Simulation summary

Calculations on Sr2Au3Zn [Pmm2] with r2SCAN+rVV10 yield an energy of formation of -0.68 eV per atom. In experiments on Ag2GeS3 (Cmc21), the formation enthalpy is -198 kJ/mol, or -0.342 eV/atom (298 K, EMF). Calculations on Ag2GeS3 [Cmc2_1, No. 36] with DFT-HSE06 yield an energy of formation of -0.31 eV per atom. With DFT-PBE, we obtain for Ba4CdGe6 [P-6m2, No. 187] an energy of formation of -0.52 eV per atom. Calculations on Tl2In2Te3 [R-3m, No. 166] (no spin) with r2SCAN+rVV10 yield an energy of formation of -0.36 eV per atom. Calculations on ordered SrGa0.5Al0.5Si [Pmm2, No. 25] with DFT-r2SCAN yield an energy of formation of -0.51 eV per atom. Calculations on CaEr2Hg6 [R-3m, No. 166] with DFT-r2SCAN yield an energy of formation of -0.48 eV per atom. Calculations on AuTe2Br [Cmcm, No. 63] with rev-vdW-DF2 yield an energy of formation of -0.20 eV per atom. With DFT-r2SCAN, we obtain for CsF5 [I4/mmm, No. 139] an energy of formation of -1.05 eV per atom.